Q: What does r2SCAN on a learned potential's geometries give for an extra S atom in amorphous Ti42Si8N50 (mean over cells) (remark: a learned potential made the glass)?
A: The ⟨l⟩ along the easiest endless path is 1.5 Å.